Simulation summary

| compound | symmetry | system | method | result | experiment |
|---|---|---|---|---|---|
| orthorhombic Hf2Nb5Tc intermetallic | No. 25 | - | r2SCAN | volume 18.3 Å³ per atom | - |
| AgSi2As3 | Cc | - | HSE06+D3 | formation energy 0.01 eV per atom | - |
| tetragonal Sc3Ge2Se3 | No. 139 | - | r2SCAN | net magnetic moment 0.00 μB per atom | - |
| monoclinic silver cadmium tin selenide Ag2CdSnSe4 | No. 10 | - | Boltzmann equation in r²SCAN | mean width of the phonons, as a share of their frequency, at 300 K by the Boltzmann equation in r2SCAN 8.32 % | - |
| monoclinic ScSbTe2I2 | No. 12 | (10-1) slab | r²SCAN+D4 | surface energy 0.17 J/m² | - |
| orthorhombic KNbO2F2 | No. 40 | - | r2SCAN | density 3.59 g/cm³; energy above competing phases 25 meV/atom; cohesive energy 5.56 eV/atom | - |
| trigonal V2Mo intermetallic | No. 164 | spin-orbit: if heavy | anisotropic Eliashberg theory in r²SCAN | superconducting temperature by anisotropic Eliashberg theory in r2SCAN, with any correction for spin-orbit coupling 3.3 K | - |
| ZrPo2Te3 | Cmcm | - | optB88-vdW | formation energy -0.45 eV per atom | - |
| Ti3S4 | P-3m1 | - | rev-vdW-DF2 | formation energy -1.48 eV per atom | - |
| orthorhombic lithium magnesium hydride LiMgH3 | No. 62 | (100) slab | r2SCAN | surface energy 0.61 J/m² | - |
| orthorhombic In3AsP2 | No. 44 | - | HSE06 | computed least direct gap 0.98 eV | - |
| Hf3Se4 | P63/m | - | r2SCAN | net magnetic moment 0.00 μB per atom | - |
| tetragonal ScCuAl4 intermetallic | No. 123 | - | r2SCAN | volume 15.7 Å³ per atom | - |
| tetragonal WTc3 intermetallic | No. 131 | (110) slab | r2SCAN | surface energy 3.22 J/m² | - |
| YO | P4/nmm | - | r2SCAN | volume 13.8 Å³ per atom | - |
| monoclinic calcium lutetium tantalum nitride CaLuTaN3 | No. 12 | (10-1) slab | r2SCAN | work function 1.79 eV | - |
| tetragonal barium palladium antimonide Ba4PdSb2 | No. 122 | - | r²SCAN+rVV10 | volume 38.5 Å³ per atom | - |
| cubic antiperovskite Sr3SbN | - | temperature: 600, bands: hse06, carriers: holes, doping: 19 | r²SCAN's bands fitted to HSE06's (with spin-orbit coupling) | band gap of the bands used, in HSE06 with spin-orbit coupling 0.86 eV | - |
| Hg2W3MoSe6S2 | P-3m1 | temperature: 600, bands: hse06, carriers: electrons, doping: 19 | strained cells' stresses (r²SCAN+rVV10) | longitudinal modulus, as AMSET was given it 82 GPa | - |
| CuBe6AlSe8 | P-42m | - | HSE06 | density 4.43 g/cm³; energy above competing phases 23 meV/atom | - |
| tetragonal zinc selenide ZnSe | No. 136 | - | r2SCAN | computed least direct gap 2.01 eV | ZnSe (F-43m): band gap = 2.7 eV (p-type) |
| PbZnF6 | R-3 | - | DD-r²SCANH with spin-orbit coupling | computed band gap 6.55 eV | - |
| cubic Si2O3Br2 | No. 199 | - | HSE06 | computed least direct gap 6.07 eV; computed band gap with spin-orbit coupling 5.86 eV | - |
| tetragonal Zr2Nb2Zn intermetallic | No. 139 | spin-orbit: if heavy | r2SCAN | logarithmic mean energy of the phonons that couple in r2SCAN, with any correction for spin-orbit coupling 14.8 meV; London penetration depth without defects in r2SCAN, with any correction for spin-orbit coupling 58 nm; coherence length without defects in r2SCAN, with any correction for spin-orbit coupling 25 nm; spread of the superconducting gap over the Fermi surface in r2SCAN, with any correction for spin-orbit coupling 38 %; product of λ and the phonons' mean square energy in r2SCAN, with any correction for spin-orbit coupling 282 meV²; depairing current density without defects 120 MA/cm² | - |